First-principles data

| formula | symmetry | case | method | remark | electron affinity [eV] | lab value |
|---|---|---|---|---|---|---|
| monoclinic Al1 As5 Ga4 | No. 8 | (010) surface plane, 4.0 Å film | DFT (r2SCAN) | - | 3.59 | - |
| Pt3 S2 Se6 V1 | - | 2D form | DFT (r2SCAN) | - | 5.09 | - |
| trigonal arsenic selenide (As2Se3) | No. 164 | 2D form, 1 layer | rVV10 | - | 4.94 | - |
| BiTe2 | C2/m | sheet, 2 layers | TM | - | 3.86 | - |
| tetragonal Cl4 Cs2 F2 Mn1 | No. 139 | (100) surface plane, 6.9 Å film | hybrid DFT (HSE06) | - | 5.25 | - |
| HfTiSi2O8 | Immm | (010) surface, 9.4 Å film | hybrid DFT (HSE06) | - | 6.05 | - |
| MgO | P63mc | (11-20) surface, 8.1 Å film | BEEF-vdW | - | 2.96 | MgO (rocksalt, Fm-3m): electron affinity 0.85 eV (300 K) |
| LaO2 | C2/m | (010) surface, 6.1 Å film | hybrid DFT (HSE06) | - | 0.83 | - |
| trigonal Al2 Br3 P3 Si2 | No. 157 | 2D form, 4 layers | sX-LDA | doubtful | 4.22 | - |
| SrCa5S6 | C2/m | (010) surface, 12.1 Å film | rev-vdW-DF2 | - | 2.75 | - |
| trigonal Al2 As3 Ga1 | No. 156 | (11-20) surface plane, 8.0 Å film | PBEsol+D3(BJ) | - | 4.19 | - |
| cubic platinum dioxide (PtO2) | No. 205 | (001) surface plane, 9.8 Å film | vdW-DF3-opt2 | - | 6.66 | - |